{"compound": "a (111) superlattice of perovskite CaTiO3 and CaHfO3", "system": "2 and 2 cation planes in turn, stress-free, space group Pc, pseudocubic axes a ≤ b ≤ c", "method": "r2SCAN+rVV10", "remark": "not checked against measurements", "mean polar off-centring of titanium along the a axis [Å]": 0.018, "mean Ti polar displacement along the b axis [Å]": 0.008, "average polar displacement of Ti along c [Å]": 0.008, "ionic polarisation using formal charges [μC/cm2]": 0.1}